Calculated properties

LAK on r2SCAN geometries run on GaAs (F-43m) with Sc replacing 1.56% of the Ga atoms (3.4×10²⁰ cm⁻³), neutral dopants in a periodic supercell, undoped r2SCAN lattice parameters, without SOC (remark: not checked against measurements) finished: mean energy of the Sc d level in the conduction band (above the valence band edge) = 2.11 eV, bottom of the Sc d level in the conduction band (above the valence band edge) = 1.87 eV, top of the Sc d level in the conduction band (above the valence band edge) = 2.43 eV, filling of the Sc d level in the conduction band = 0.0 %, share on Sc of the Sc d level in the conduction band = 54 %
TASK on r2SCAN geometries run on InGaZnO4 (R3m) with Sc on 11.1% of the In sites (1.4×10²¹ cm⁻³), crystal with Ga and Zn in separate layers, periodic array of neutral dopants, at the undoped r2SCAN lattice, no spin-orbit coupling (remark: not checked against measurements) finished: mean energy of the Sc d level in the conduction band (above the valence band edge) = 5.56 eV, bottom of the Sc d level in the conduction band (above the valence band edge) = 5.23 eV, top of the Sc d level in the conduction band (above the valence band edge) = 6.02 eV, filling of the Sc d level in the conduction band = 0.0 %, share on Sc of the Sc d level in the conduction band = 71 %